First-principles data

GFN1-xTB (tight binding) run on SnSi₅C₂ [Amm2] (remark: doubtful: it relaxed to a cell whose proportions differ from the given one's by over 8%) finished: volume = 15.9 Å³/atom
r2SCAN run on InAl3Ga3P4Sb3 [Cm], -3% biaxial strain in the (001) plane finished: volume = 23.6 Å³/atom